Simulation summary

| Crystal | Space group | Case | Functional | Excited-electron lifetime at 2 eV from one-shot GW [fs] | Inelastic mean free path of electrons at 2 eV from one-shot GW [nm] | G0W0 hole lifetime at 2 eV [fs] | G0W0 hole inelastic mean free path at 2 eV [nm] | Inelastic mean free path of electrons at 5 eV from one-shot GW [nm] |
|---|---|---|---|---|---|---|---|---|
| AuHg2 | I4/mcm | start: r²SCAN | G0W0 from r²SCAN | 11.9 | 11.7 | 11.6 | 11.6 | 3.1 |